Computed values

| crystal | space group | system | theory | remark | result |
|---|---|---|---|---|---|
| YScV2O8 | I-4m2 | - | HSE06 hybrid DFT | doubtful: it includes the strain energy of another functional's geometry | energy of mixing from YVO4 and ScVO4 in the I41/amd structure 15.42 meV/atom |
| NbMo₃ | Fm3̄m | - | r2SCAN meta-GGA | - | calculated band gap 0.00 eV |
| Ta2HfB6 | P6/mmm | on the lattice of Ta2NbB6 | mBEEF | - | density of states within about 0.2 eV of the Fermi level 0.237 states/eV per atom |
| Ca₃In₂O₆ | I4/mmm | - | HSE06 hybrid DFT | - | calculated smallest direct gap 3.482 eV; hole mass (harmonic mean over directions) 0.843 m_e |
| MnGaAl | P42/mmc | - | AM05 | - | density of states within about 0.2 eV of the Fermi level 0.495 states/eV per atom; spin polarisation near the Fermi level 1.65 %; largest spin moment on one atom 1.399 μB |
| RbKGaF₅ | Pmmm | - | DD-RSH-CAM | - | calculated smallest direct gap 12.87 eV |
| ordered In₁.₅Al₀.₅O₃ | R3 | - | MACE-MPA-0 (machine-learned potential) | without LO-TO splitting | highest zone-center phonon 607 cm-1 |
| Na₂AuBr | Fm3̄m | - | DFT (PBEsol) | - | electron effective mass 0.23 m_e |
| Cd₃ZnTe₃S | Pmm2 | - | DFT (PBEsol) | - | volume 29.8 Å³/atom |
| LaYCu₂ | Amm2 | - | r2SCAN meta-GGA | - | electron-phonon coupling constant λ 0.615; electrons' mean free path at 300 K 2.935 nm |
| ordered MgS₀.₅Te₀.₅ | P3m1 | -3% [0001] uniaxial strain, lateral dimensions fixed | sX-LDA | - | calculated smallest direct gap 2.124 eV; energy relative to the unstrained cell 6.113 meV/atom; uniaxial stress, positive in tension -2.599 GPa |
| MgCd₂TeSe₂ | C2/m | - | HSE06 hybrid DFT | - | calculated band gap 0.00 eV |